DFT results

At the SevenNet-l3i5 (machine-learned potential) level, MoSb in P63/mmc (remark: doubtful: it relaxed to a cell whose proportions differ from the given one's by over 8%) shows a volume of 21.7 Å³ per atom.

At the DFT-PBE level, the scandium lead selenide Sc2PbSe4 in #62 shows a hole mass (harmonic mean over directions) of 0.503 m_e.

At the DFT-PBEsol level, ClI2PbTl in #123 (at a pressure of 4.5 GPa) (remark: doubtful: the gap is so narrow that the bands may be crossed or inverted) shows a computed band gap of 0.10 eV.

At the DFT (LDA) level, MnFeNi2 in Pmmm shows a net magnetic moment of 0.00 μB per atom.

According to DFT-PBE, Y2Sc3InN6 in Cm (-2.4% biaxial strain in the (001) plane) has a longest distance from Sc to its first shell of neighbours of 2.308 Å and a strain normal to the (001) plane of 1.386 %.

At the DFT-PBEsol level, Ge2O5W in #12 (remark: doubtful) shows a mean electron effective mass of 0.93 electron masses.

According to DFT (LDA), Na3As-type potassium arsenide in #194 has a computed band gap of 0.00 eV.

At the DFT-PBE level, ordered Mg0.75Zn0.25O in #215 ((001) plane strained biaxially by -1%) shows an energy relative to the unstrained cell of 0.886 meV/atom and a mean in-plane stress, positive in tension of -1.091 GPa.